{"compound": "BaLa2O4", "space_group": "C2/c", "method": "r2SCAN meta-GGA", "average volume of barium atoms by Bader partitioning [Å3]": 27.5, "average volume of lanthanum atoms by Bader partitioning [Å3]": 19.7, "average volume of oxygen atoms by Bader partitioning [Å3]": 18.1}
{"compound": "CsK₂Fe₃(P₂O₇)₂Cl", "space_group": "No. 2", "method": "r2SCAN+U", "average volume of cesium atoms by Bader partitioning [Å3]": 35.5, "average volume of potassium atoms by Bader partitioning [Å3]": 19.1, "average volume of iron atoms by Bader partitioning [Å3]": 11.0, "average volume of phosphorus atoms by Bader partitioning [Å3]": 2.9, "average volume of oxygen atoms by Bader partitioning [Å3]": 16.0, "average volume of chlorine atoms by Bader partitioning [Å3]": 31.6}
{"compound": "BaPdBi2", "space_group": "Cmcm", "method": "r2SCAN+rVV10", "average volume of barium atoms by Bader partitioning [Å3]": 29.2, "average volume of palladium atoms by Bader partitioning [Å3]": 23.5, "average volume of bismuth atoms by Bader partitioning [Å3]": 34.7}
{"compound": "NaInTaCl₆", "space_group": "No. 163", "method": "r2SCAN+rVV10", "average volume of sodium atoms by Bader partitioning [Å3]": 9.1, "average volume of indium atoms by Bader partitioning [Å3]": 30.4, "average volume of tantalum atoms by Bader partitioning [Å3]": 12.3, "average volume of chlorine atoms by Bader partitioning [Å3]": 33.1}
{"compound": "YMnB", "space_group": "P4/nmm", "method": "r2SCAN+rVV10", "average volume of yttrium atoms by Bader partitioning [Å3]": 21.8, "average volume of manganese atoms by Bader partitioning [Å3]": 10.9, "average volume of boron atoms by Bader partitioning [Å3]": 16.9}
{"compound": "Mo₂Ni₃Pt₄", "space_group": "No. 12", "method": "r2SCAN meta-GGA", "average volume of molybdenum atoms by Bader partitioning [Å3]": 12.4, "average volume of nickel atoms by Bader partitioning [Å3]": 10.6, "average volume of platinum atoms by Bader partitioning [Å3]": 16.6}
{"compound": "Sr₃SnGe₃", "space_group": "No. 63", "method": "r2SCAN meta-GGA", "average volume of strontium atoms by Bader partitioning [Å3]": 20.9, "average volume of tin atoms by Bader partitioning [Å3]": 35.6, "average volume of germanium atoms by Bader partitioning [Å3]": 32.6}
{"compound": "Sr₃Ir₄Zn₂", "space_group": "No. 12", "method": "r2SCAN meta-GGA", "average volume of strontium atoms by Bader partitioning [Å3]": 19.8, "average volume of iridium atoms by Bader partitioning [Å3]": 27.2, "average volume of zinc atoms by Bader partitioning [Å3]": 17.3}
{"compound": "aluminum chloride oxide (AlOCl)", "space_group": "No. 59", "method": "r2SCAN+rVV10", "average volume of aluminum atoms by Bader partitioning [Å3]": 3.5, "average volume of oxygen atoms by Bader partitioning [Å3]": 12.9, "average volume of chlorine atoms by Bader partitioning [Å3]": 27.8}
{"compound": "Ca₃Ni₈Zn", "space_group": "No. 160", "method": "r2SCAN meta-GGA", "average volume of calcium atoms by Bader partitioning [Å3]": 12.0, "average volume of nickel atoms by Bader partitioning [Å3]": 14.9, "average volume of zinc atoms by Bader partitioning [Å3]": 14.9}
{"compound": "TlGdCu₂F₈", "space_group": "No. 97", "method": "r2SCAN+U", "average volume of thallium atoms by Bader partitioning [Å3]": 27.1, "average volume of gadolinium atoms by Bader partitioning [Å3]": 13.7, "average volume of copper atoms by Bader partitioning [Å3]": 11.3, "average volume of fluorine atoms by Bader partitioning [Å3]": 14.1}
{"compound": "Mn₂Pd₅In", "space_group": "No. 55", "method": "r2SCAN meta-GGA", "average volume of manganese atoms by Bader partitioning [Å3]": 11.3, "average volume of palladium atoms by Bader partitioning [Å3]": 17.2, "average volume of indium atoms by Bader partitioning [Å3]": 15.2}
{"compound": "Mg₂Ag₅Al₃", "space_group": "No. 12", "method": "r2SCAN meta-GGA", "average volume of magnesium atoms by Bader partitioning [Å3]": 6.6, "average volume of silver atoms by Bader partitioning [Å3]": 24.0, "average volume of aluminum atoms by Bader partitioning [Å3]": 15.5}
{"compound": "Rb₄AuBr₇", "space_group": "No. 12", "method": "r2SCAN+rVV10", "average volume of rubidium atoms by Bader partitioning [Å3]": 29.1, "average volume of gold atoms by Bader partitioning [Å3]": 27.4, "average volume of bromine atoms by Bader partitioning [Å3]": 40.4}
{"compound": "UMo2O8", "space_group": "Pban", "method": "r2SCAN+U", "average volume of uranium atoms by Bader partitioning [Å3]": 15.1, "average volume of molybdenum atoms by Bader partitioning [Å3]": 9.5, "average volume of oxygen atoms by Bader partitioning [Å3]": 14.6}
{"compound": "Sc5Ni2Sb", "space_group": "I4/mcm", "method": "r2SCAN meta-GGA", "average volume of scandium atoms by Bader partitioning [Å3]": 13.7, "average volume of nickel atoms by Bader partitioning [Å3]": 25.7, "average volume of antimony atoms by Bader partitioning [Å3]": 38.8}
{"compound": "TiVB", "space_group": "No. 63", "method": "r2SCAN meta-GGA", "average volume of titanium atoms by Bader partitioning [Å3]": 9.6, "average volume of vanadium atoms by Bader partitioning [Å3]": 15.3, "average volume of boron atoms by Bader partitioning [Å3]": 10.7}
{"compound": "SrCaSiS₄", "space_group": "No. 11", "method": "r2SCAN meta-GGA", "average volume of strontium atoms by Bader partitioning [Å3]": 19.2, "average volume of calcium atoms by Bader partitioning [Å3]": 13.7, "average volume of silicon atoms by Bader partitioning [Å3]": 5.3, "average volume of sulfur atoms by Bader partitioning [Å3]": 31.6}
{"compound": "Ta₃NbSn", "space_group": "No. 15", "method": "r2SCAN meta-GGA", "average volume of tantalum atoms by Bader partitioning [Å3]": 18.4, "average volume of niobium atoms by Bader partitioning [Å3]": 16.8, "average volume of tin atoms by Bader partitioning [Å3]": 21.5}
{"compound": "Ca₄Ir₈As₇", "space_group": "No. 11", "method": "r2SCAN meta-GGA", "average volume of calcium atoms by Bader partitioning [Å3]": 13.2, "average volume of iridium atoms by Bader partitioning [Å3]": 21.7, "average volume of arsenic atoms by Bader partitioning [Å3]": 18.2}
{"compound": "MoRuP₂", "space_group": "No. 194", "method": "r2SCAN meta-GGA", "average volume of molybdenum atoms by Bader partitioning [Å3]": 13.7, "average volume of ruthenium atoms by Bader partitioning [Å3]": 14.0, "average volume of phosphorus atoms by Bader partitioning [Å3]": 14.7}
{"compound": "La₃IrAu", "space_group": "No. 2", "method": "r2SCAN meta-GGA", "average volume of lanthanum atoms by Bader partitioning [Å3]": 25.9, "average volume of iridium atoms by Bader partitioning [Å3]": 32.8, "average volume of gold atoms by Bader partitioning [Å3]": 36.8}
{"compound": "C₆H₁₂O₂", "space_group": "No. 2", "method": "r2SCAN+rVV10", "average volume of carbon atoms by Bader partitioning [Å3]": 8.2, "average volume of hydrogen atoms by Bader partitioning [Å3]": 6.8, "average volume of oxygen atoms by Bader partitioning [Å3]": 15.5}
{"compound": "metanatrolite (Na2Al2Si3O10)", "space_group": "C2", "method": "r2SCAN meta-GGA", "average volume of sodium atoms by Bader partitioning [Å3]": 9.8, "average volume of aluminum atoms by Bader partitioning [Å3]": 3.5, "average volume of silicon atoms by Bader partitioning [Å3]": 2.8, "average volume of oxygen atoms by Bader partitioning [Å3]": 17.7}